First-principles data

| compound | case | method | remark | Gibbs energy of the first transition state relative to the separated reactants (Si-O forms, 25 °C) [kJ/mol] | Gibbs energy of the intermediate relative to the separated reactants (adduct, 25 °C) [kJ/mol] | Gibbs energy of the second transition state relative to the separated reactants (Ge-O forms, Si-Ge breaks, O-O breaks and H transfer, 25 °C) [kJ/mol] | Gibbs energy of the product complex relative to the separated reactants (25 °C) [kJ/mol] |
|---|---|---|---|---|---|---|---|
| Si–Ge bond oxidation in Si(OH)₃-Ge(GeH₃)₃ (SiGe model cluster) by aqueous HO₂⁻ | stepwise oxidative pathway, 1 M etchant, 3 added explicit waters | LC-ωPBE-D3(BJ)/SMD//B3LYP-D4 | this method missed its lab check | 22.4 | 2.3 | 31.5 | -446.2 |